compound	space group	theory	result
rhombohedral Ta2Cr3Co	R-3m, no. 166	r²SCAN	ρλ along the worst axis 11.2 ×10⁻¹⁶ Ω m²; transport spin polarization Pt 4 %
KVP2S7	C2	r²SCAN	G-modulus 11.3 GPa; tensile modulus 28.5 GPa; Poisson's ratio (μ) 0.26; crystal density 2.34 g/cm3; inverse volume compressibility 17.3 GPa; universal anisotropy factor AU 3.3
tetragonal ScMg4	I4/mmm, no. 139	r²SCAN	density of states at the Fermi energy 0.50 per eV per atom
orthorhombic K2Co3(SO4)3(OH)2·2H2O	Cmc21, no. 36	r2SCAN+U	ΔEf -1.56 eV atom⁻¹
rhombohedral BaLaSe2	R-3m, no. 166	r2SCAN+rVV10	imaginary part of the dielectric constant due to interband transitions at 0.5 eV 4.1; imaginary part of the dielectric constant due to interband transitions at 0.75 eV 1.8; imaginary part of the dielectric constant due to interband transitions at 1 eV 0.74; imaginary part of the dielectric constant due to interband transitions at 1.25 eV 0.67; imaginary part of the dielectric constant due to interband transitions at 1.5 eV 0.91; imaginary part of the dielectric constant due to interband transitions at 2 eV 1.7
monoclinic Rb3Pm2SmS6	C2/m, no. 12	r2SCAN+rVV10	energy separation between the two highest valence bands 0.00 eV
orthorhombic Th(SO4)(OH)2	Pnma, no. 62	r²SCAN	me* (DOS) 27 m_e; effective density of states for electrons at T = 300 K 3.5e+21 cm⁻³; energy difference between the first and second conduction bands 0.00 eV; hole effective mass mp* 4.0 m_e; density of states effective mass of holes 7.6 m_e; valence band effective density of states Nv at 300 K 5.3e+20 cm⁻³
rhombohedral PdPt2Sn4	R-3m, no. 166	r²SCAN	density of states at the Fermi energy 0.30 per eV per atom
monoclinic Li2SrI4	C2/m, no. 12	r2SCAN+rVV10 shifted to the HSE06 gap	refractive index (589 nm, 26° from c) 1.88; index of refraction at 13° to the a-axis for a wavelength of 589 nm 1.89; b-axis refractive index at 589 nm 1.90
monoclinic TaPd2Au2	C2/m, no. 12	r²SCAN	ρλ along the worst axis 24.1 ×10⁻¹⁶ Ω m²
HoMgSn	I4/mmm	r²SCAN	density of states at the Fermi energy 0.32 per eV per atom
orthorhombic YHf3Ir2	Pmc21, no. 26	r²SCAN	Bader partial charge averaged over Y sites 1.57 e; Bader partial charge averaged over Hf sites 1.44 e; Bader partial charge averaged over Ir sites -2.95 e